Simulation summary

GaAs, doped with 10^18.45 cm⁻³ Be, grown at 900 °C with anion share 0.4 | VASP (PBEsol with hybrid band edges) (remark: in holes, at the solubility limit) | log10 of the doping limit per cubic centimeter: 19.99
Cl2MoO2 (Cc) | HSE | theoretical band-gap energy: 3.16 eV
Al8Cu4U (I4/mmm), H(i) | r²SCAN | E_bind (single H interstitial): -0.57 eV | relaxation volume Ω_rel of an interstitial hydrogen atom: 1.6 Å3 | change in the cell's net magnetic moment due to a single hydrogen interstitial: 0.03 Bohr magnetons
SrCdAs2O7 (P-1) | DD-r²SCANH with spin-orbit coupling | Eg^dir − Eg (DD-r2SCANH): 0.14 eV